Simulation summary

| Formula | Case | Theory | Remark | Result |
|---|---|---|---|---|
| reaction Al(C2H5)2(EtCp)* → Al(C2H5)2* + (EtCp)* on Al-terminated NiAl(100) | - | harmonic transition-state theory on RPBE//rev-vdW-DF2 | an adsorbate's ring lies on the surface, and has nearly left its metal | 200 °C forward rate constant, log10(k/s⁻¹) 7.1; 300 °C forward rate constant, log10(k/s⁻¹) 8.2; 400 °C forward rate constant, log10(k/s⁻¹) 9.0 |
| Ir(CH2CHCH)* → Ir* + CH2CHCH* on the Ir(100) surface | - | harmonic transition-state theory on r²SCAN+rVV10//rev-vdW-DF2 | the same calculation in rev-vdW-DF2 missed its lab check on barriers | 200 °C forward rate constant, log10(k/s⁻¹) 6.7; 300 °C forward rate constant, log10(k/s⁻¹) 7.8; 400 °C forward rate constant, log10(k/s⁻¹) 8.6; log10 of the reverse rate constant in s⁻¹ at 300 °C, per site at unit coverages 6.0 |
| loss of one Br atom from adsorbed Hf(NH3)Br3 to the Hf/N-terminated HfN(100) surface, leaving Hf(NH3)Br2* and Br* | - | harmonic transition-state theory on optB88-vdW//rev-vdW-DF2 | the same calculation in rev-vdW-DF2 missed its lab check on barriers | 200 °C forward rate constant, log10(k/s⁻¹) 9.5; 300 °C forward rate constant, log10(k/s⁻¹) 10.1; 400 °C forward rate constant, log10(k/s⁻¹) 10.4; log10 of the reverse rate constant in s⁻¹ at 300 °C, per site at unit coverages 9.5 |
| reaction SiH3CH3* → CH3* + SiH3* on Ni/Si-terminated NiSi(111) precovered with 5.2 CH3 per nm² | simulation cell of 1.16 nm² in the surface plane | harmonic transition-state theory on optB88-vdW//rev-vdW-DF2 | the same calculation in rev-vdW-DF2 missed its lab check on clean surfaces' barriers; the barrier may be too high, as the path starts above the reactants' lowest state; the layer rearranges into a higher form than its reference, and a lower one may exist | 200 °C forward rate constant, log10(k/s⁻¹) -10.3; 300 °C forward rate constant, log10(k/s⁻¹) -6.9; 400 °C forward rate constant, log10(k/s⁻¹) -4.4; log10 of the reverse rate constant in s⁻¹ at 300 °C, per site at unit coverages 0.6; log10 of the unblocked reaction probability per gas-surface encounter at 300 °C (no blocking by the layer) -18.7 |
| the reaction Mo(PhEt)* + O* → Mo* + cyclo[C(CH2CH3)(O)CHCHCHCHCH]* on Mo(110) | PhEt: ethylbenzene | harmonic transition-state theory on RPBE//rev-vdW-DF2 | an adsorbate's ring lies on the surface, and has nearly left its metal; the saddle is only one stage's, and another may be higher; the barrier may be far too high, as the path may not begin at the reactant's lowest pose; DFT didn't follow the whole path | log10 of the forward rate constant in s⁻¹ at 200 °C, per site at unit coverages -18.8; log10 of the forward rate constant in s⁻¹ at 300 °C, per site at unit coverages -13.4; log10 of the forward rate constant in s⁻¹ at 400 °C, per site at unit coverages -9.5 |
| reaction TiCpCl3* → TiCl3* + (Cp)* on Al-terminated Al3Ti(110) precovered with 17.1 Al per nm² | simulation cell of 1.4 nm² in the surface plane | harmonic transition-state theory on r²SCAN+rVV10//rev-vdW-DF2 | the same calculation in rev-vdW-DF2 missed its lab check on clean surfaces' barriers; the barrier may be too high, as the path starts above the reactants' lowest state; DFT didn't follow the whole path; may be too fast, as any rise to the separated fragments isn't counted | 200 °C forward rate constant, log10(k/s⁻¹) -3.0; 300 °C forward rate constant, log10(k/s⁻¹) -0.1; 400 °C forward rate constant, log10(k/s⁻¹) 1.9; log₁₀ of the surface reaction probability per collision from the gas phase at 300 °C -9.6 |
| the reaction AlCl3* → AlCl2* + Cl* on Al-terminated θ-CuAl2(001) precovered with 1.1 iPr-amd per nm² | 1.83 nm² cell, iPr-amd: N,N'-diisopropylacetamidinate | harmonic transition-state theory on rev-vdW-DF2 | this method missed its lab check on clean surfaces' barriers; may be too fast, as any rise to the separated fragments isn't counted | 200 °C forward rate constant, log10(k/s⁻¹) 9.8; 300 °C forward rate constant, log10(k/s⁻¹) 10.3; 400 °C forward rate constant, log10(k/s⁻¹) 10.7; log10 of the unblocked reaction probability per gas-surface encounter at 300 °C (no blocking by the layer) 0.0 |
| oxygen-assisted abstraction Ru(CO)4* + O* → Ru(CO)3* + CO2* on Ru(0001) precovered with 10.1 O per nm² | simulation cell of 1.59 nm² in the surface plane | harmonic transition-state theory on r²SCAN+rVV10//rev-vdW-DF2 | the same calculation in rev-vdW-DF2 missed its lab check on clean surfaces' barriers; a ligand is bound by another atom than usual; the barrier may be too high, as the path starts above the reactants' lowest state; the barrier may be too low, as DFT didn't follow the whole path; DFT didn't follow the whole path; may be too fast, as any rise to the separated fragments isn't counted | log10 of the forward rate constant in s⁻¹ at 200 °C, per site at unit coverages -10.5; log10 of the forward rate constant in s⁻¹ at 300 °C, per site at unit coverages -6.2; log10 of the forward rate constant in s⁻¹ at 400 °C, per site at unit coverages -3.2 |